First-principles data

When cubic Lu2Mn2O7 [Fd-3m, No. 227] (temperature: 300) is calculated with Boltzmann equation in PET-OMat, on a structure that the potential relaxed and DFT didn't, the orientationally averaged κph at T = 300 K from the BTE with MLIP force constants is 3.19 W m-1 K-1, the lattice thermal conductivity along the most conductive direction at 300 K from the Boltzmann transport equation with a machine-learned potential is 3.19 W m-1 K-1, the lattice thermal conductivity along the least conductive direction at 300 K (BTE, machine-learned potential) is 3.19 W m-1 K-1, the κph anisotropy ratio (max/min, 300 K, MLFF + BTE) is 1.00, the orientation-averaged phonon thermal conductivity at 300 K excluding phonon-isotope scattering (BTE with MLIP force constants) is 3.19 W m-1 K-1 and the MLIP-predicted mean relative line width of the phonon modes at 300 K from the Peierls-Boltzmann equation is 2.97 %.

We ran G₀W₀@r2SCAN on tetragonal Hf4CN3 [I4/mmm, No. 139] (start: r²SCAN) and found that its inelastic lifetime τ of 2 eV electrons in the G0W0 approximation is 9.7 fs, its electron λ_inel (2 eV, G₀W₀) is 9.2 nm, its hot-hole lifetime at 2 eV (G0W0) is 10.3 fs, its G0W0 hole inelastic mean free path at 2 eV is 8.4 nm and its electron λ_inel (5 eV, G₀W₀) is 1.3 nm.

We ran DFT (r2SCAN) on trigonal Sr2C12HF [P3m1, No. 156] and found that its enthalpy of formation is -0.48 eV per atom.

When CaLaWO4F3 [Cc] is calculated with DFT-PBEsol, the enthalpy of formation is -3.20 eV per atom.

We ran r2SCAN+rVV10 on Ca3PdO4 [Cmce] and found that its enthalpy of formation is -2.59 eV per atom.

When ZnBeTe2 [P-4m2] is calculated with hybrid DFT (HSE06), the calculated minimum direct band gap is 2.83 eV, the calculated Eg (with SOC) is 2.15 eV, the density is 5.36 g/cc and the energy relative to competing phases is 26 meV atom⁻¹.

When tetragonal ordered Mg0.2Cd0.8Te [I-4m2, No. 119] is calculated with r2SCAN+rVV10, the magnetic moment is 0.00 μB per atom.

When ScSb3O6 [P21] is calculated with Meep, on r2SCAN+rVV10 with the gap of HSE06, the wire-grid polarizer extinction ratio at 193 nm is 37.8 dB and the wire-grid polarizer transmittance at 193 nm is 26 %.

We ran r2SCAN+U on MnVSiO4 [Imma] and found that its max. atomic moment is 4.17 Bohr magnetons, its saturation magnetic polarisation Js is 0.00 T and its magnetic energy difference ΔE = E_other − EFM (lowest-energy other order) is -210 meV per magnetic atom.

When Li2CuVSe2S2 [Cmm2] is calculated with Boltzmann equation in r2SCAN, the off-diagonal fraction κOD/κL at 300 K (BTE, r2SCAN) is 2.20 %, the lattice thermal conductivity anisotropy κ_max/κ_min at 300 K (r2SCAN) is 5.2, the lowest directional κL at 300 K (r2SCAN) is 1.98 W m-1 K-1, the mean phonon Γ/ω (r2SCAN, 300 K) is 2.6 % and the isotropic average of the lattice thermal conductivity tensor at 300 K (Boltzmann transport, r2SCAN meta-GGA) is 4.77 W m-1 K-1.

When trigonal Ge2Te3 [P-31m, No. 162] is calculated with r2SCAN+rVV10, the density is 5.22 g/cc, the energy relative to competing phases is 33 meV atom⁻¹ and the cohesive energy (E_coh) is 3.15 eV per atom.

When Pd8H7 [Fm-3m] is calculated with DFT (r2SCAN), the volume per atom is 9.1 Å³/atom.